| compound | space group | system | functional | remark | ionization potential (IP) [eV] |
|---|---|---|---|---|---|
| CaMnF6 | C2/m | (010) surface, 14.3 Å film | HSE06 | - | 9.7 |
| Al₂As₆Ga₃In | C2 | (100) facet, 18.2 Å thick | PBEsol | - | 5.1 |
| PtSSe | P3̄m1 | two-dimensional (2D) nanosheet, number of layers: 3 | LDA | doubtful | 5.0 |
| As₂Na₂Th | P3̄m1 | (101̄1) facet, 17.2 Å thick | PBEsol | - | 4.3 |
| MgZn3SSe3 | Cm | (010) surface, 4.0 Å film | r²SCAN | - | 6.4 |
| AgLaO | P4/nmm | (100) facet, 6.0 Å thick | MS0 | - | 2.3 |
| cobalt(III) chloride | P3̄1m | two-dimensional (2D) nanosheet, number of layers: 2 | r²SCAN | - | 7.1 |
| magnesium orthosilicate | Fddd | (010) facet, 7.0 Å thick | optB88-vdW | - | 7.4 |
| CuRbTe₃ | C2/c | (001) facet, 7.7 Å thick | optB88-vdW | - | 4.7 |
| SrTeO4 | Pbcn | (001) surface, 7.6 Å film | PBEsol | - | 6.6 |
| CrI₆LiRb₂ | P3̄m1 | (101̄0) facet, 13.6 Å thick | PBEsol | - | 5.2 |
| GeScSe | P4/nmm | (100) facet, 7.3 Å thick | PBEsol | - | 5.0 |
| CsGaHg₂Te₄ | I222 | (001) facet, 9.4 Å thick | r²SCAN | - | 5.5 |
| SrGeSe3 | C2/m | (001) surface, 18.8 Å film | LDA | - | 5.1 |
| Cl₂NbSe₂ | P1̄ | two-dimensional (2D) nanosheet, 1L | rev-vdW-DF2 | - | 5.4 |
| PbSe₂Sn₂Te | P3m1 | (112̄0) facet, 8.6 Å thick | r2SCAN+rVV10 | - | 4.7 |
| ordered InSe₀.₇₅S₀.₂₅ | Pm | two-dimensional (2D) nanosheet, 1L | HSE06+D3 | doubtful | 6.5 |
| Ga₃In₃SSe₅ | Cm | two-dimensional (2D) nanosheet, number of layers: 2 | rVV10 | - | 5.7 |
| EuRbS₂ | R3̄m | (112̄0) facet, 8.3 Å thick | PBEsol | - | 4.2 |
| ordered Mg₀.₅Zn₀.₅S | I4̄2d | (110) facet, 9.8 Å thick | HISS | - | 7.3 |
| Cd2SnO4 | C2/m | (010) surface, 8.2 Å film | HISS+SOC | - | 7.0 |
| ordered InP₀.₄As₀.₆ | C2 | (100) facet, 19.0 Å thick | HSE06 | - | 4.9 |
| ordered In₀.₄Al₀.₆N | C2 | (100) facet, 14.6 Å thick | HISS | - | 4.8 |
| Cl₂GeY₂ | P3̄m1 | two-dimensional (2D) nanosheet, 1L | HSE06+D3 | - | 4.5 |